Simulation summary

r²SCAN+rVV10 predicts that MgHgSe2 (magnesium mercury selenide) [Cm, no. 8] has an elastic constant (C46) of 5.3 GPa.

r2SCAN gives YSi3 (yttrium silicide) [I4/mmm, no. 139] a plasma frequency of 4.14 eV, a rms Fermi velocity of 5.70 ×10⁵ m/s, a resistivity times mean free path of 18.0 ×10⁻¹⁶ Ω m², a lowest plasma frequency of 3.63 eV, a highest plasma frequency of 4.37 eV and a resistivity times mean free path along best axis of 16.4 ×10⁻¹⁶ Ω m².

r²SCAN+rVV10 gives C10H12N4O3 [P21, no. 4] an energy above hull of 265 meV/atom, a cohesive energy of 4.78 eV/atom and a density of 1.63 g/cm³.

r2SCAN predicts that Cs2ThBr8 (cesium thorium bromide) [C2/m, no. 12] has a r2SCAN gap without the coupling of 2.41 eV.